First-principles data

At the HSE06 hybrid DFT level, Zr5S8 (space group R-3m) shows a calculated band gap Eg of 0.00 eV.

According to r2SCAN meta-GGA, A15 Cr3Ge has an avg. Bader charge (Cr) of 0.34 e and an avg. Bader charge (Ge) of -1.02 e.